formula, space group, theory, shear modulus [GPa], tensile modulus [GPa], Poisson coefficient, calculated density [g/cm³], bulk modulus −V(∂P/∂V) [GPa], universal elastic anisotropy index
SrSc4Zn5, P4/mmm, DFT-r2SCAN, 41.6, 103, 0.24, 4.91, 66.8, 0.83